DFT results

With GFN1-xTB (tight binding), we obtain for Si_{C}^{0} in Si7C in P-43m (32-atom host supercell) a DOS within ~0.4 eV of E_F of 0.128 states/eV per atom.
With DFT-r2SCAN, we obtain for the (100) surface of HfZrTi4N6 in C2/m (13.8 Å film) a DOS within ~0.2 eV of E_F of 0.365 states/eV per atom.
With DFT-r2SCAN, we obtain for a (110) slab of half-Heusler ScPdSb (4.4 Å thick) a VBM depth below vacuum of 4.1 eV.
With DFT-PBEsol, we obtain for Ge_{Sn}^{0} in tin germanide SnGe3 in P63mc (Sn-rich case, periodic cell with 32 atoms) a formation enthalpy of -0.2 eV.